Crystal; Symmetry; System; Functional; Remark; Result
fluorite-type Sn2Pt; -; sheared by +6.75% between the [110] and [001] axes; rSCAN; -; "density of states within about 0.2 eV of the Fermi level 0.335 states/eV per atom; mean Fermi velocity 8.704 10⁵ m/s; energy relative to the unstrained cell 8.868 meV/atom; shear stress 1.864 GPa"
AuCaBa2; Pmmn; -; r²SCAN; -; density of states within about 0.2 eV of the Fermi level 1.158 states/eV per atom
TiNbSe2Te2; P3m1; -; LDA; -; density of states within about 0.2 eV of the Fermi level 0.628 states/eV per atom
B2 RuV; -; -; SCAN; -; "density of states within about 0.2 eV of the Fermi level 1.501 states/eV per atom; mean Fermi velocity 3.332 10⁵ m/s"
Ni2CoSi2; I4/mmm; -; r²SCAN; -; "density of states within about 0.2 eV of the Fermi level 0.422 states/eV per atom; spin polarisation near the Fermi level -7.35 %; largest spin moment on one atom 1.950 μB"
Pt3RuZr2Si4; P-4m2; at a pressure of 5 GPa; HSE06; -; density of states within about 0.2 eV of the Fermi level 0.252 states/eV per atom
Sr2FePbO6; I4/m; -; GGA-PBEsol; not the ground state; "density of states within about 0.2 eV of the Fermi level 0.254 states/eV per atom; spin polarisation near the Fermi level -46.70 %; largest spin moment on one atom 2.509 μB"
delta-AuSn; P63/mmc; +2% biaxial strain in the (0001) plane, other dimensions held; PBEsol+D3(BJ); -; "density of states within about 0.2 eV of the Fermi level 0.331 states/eV per atom; mean Fermi velocity 11.52 10⁵ m/s; energy relative to the unstrained cell 11.08 meV/atom; mean in-plane stress, positive in tension 4.050 GPa"
Al3Ru2; I4/mmm; at a pressure of 7.5 GPa; r²SCAN; -; density of states within about 0.2 eV of the Fermi level 0.223 states/eV per atom
Ru4VTi3; P4/mmm; at the lattice parameters of Ti3VFe4; GGA-PBEsol; -; density of states within about 0.2 eV of the Fermi level 0.492 states/eV per atom
MgHf2Ni4Al; P-3m1; -; HSE06; -; density of states within about 0.2 eV of the Fermi level 0.427 states/eV per atom
Pt3Se4Te2; Cm; at a pressure of 1.5 GPa; rMS-RPBEl; -; density of states within about 0.2 eV of the Fermi level 0.310 states/eV per atom
LaRuGeSi; P21/m; -; vdW-DF3-opt1; -; density of states within about 0.2 eV of the Fermi level 0.407 states/eV per atom
Li3Mg; Pm-3m; at the lattice parameters of MgGa3; HSE06; -; density of states within about 0.2 eV of the Fermi level 0.355 states/eV per atom
Heusler AlVNi2; -; -; MVS; -; "density of states within about 0.2 eV of the Fermi level 0.902 states/eV per atom; mean Fermi velocity 2.324 10⁵ m/s"
TiSi; P213; -; PBEsol+SOC; -; density of states within about 0.2 eV of the Fermi level 0.956 states/eV per atom